optB88-vdW//rev-vdW-DF2 gives the reaction CHCH2CH2C* → CCH2CH2C* + H* on Ru(0001) (remark: not checked against measurements) a reaction energy (each species adsorbed separately) of -0.43 eV. r2SCAN+rVV10 predicts that the reaction MoCl4* → MoCl3* + Cl* (further dissociation; following MoCl5 → MoCl4* + Cl*; the grafted Mo is bonded to four Mo of the surface) on unpassivated Mo(110) surface (in-plane supercell area 1.12 nm²) (remark: not checked against measurements; other bonds change too) has a reaction energy of -0.53 eV.